With MACE-MPA-0 (machine-learned potential), we obtain for monoclinic PdNi₃SiGe₃ [Pm, monoclinic] a min. optical phonon freq. at Γ (imag. as negative) of 95.81 cm-1. With DFT (PBE), we obtain for tetragonal CoNiSn₂ [P4/mmm, tetragonal] a min. optical phonon freq. at Γ (imag. as negative) of 53.43 cm-1. With SevenNet-l3i5 (machine-learned potential), we obtain for hexagonal AgCdN [P6̄m2, hexagonal] a min. optical phonon freq. at Γ (imag. as negative) of 83.11 cm-1. With MACE-MPA-0 (machine-learned potential), we obtain for orthorhombic YCuOS [Pmm2, orthorhombic] (+1.6% biaxial strain in the (001) plane) a min. optical phonon freq. at Γ (imag. as negative) of 91.82 cm-1.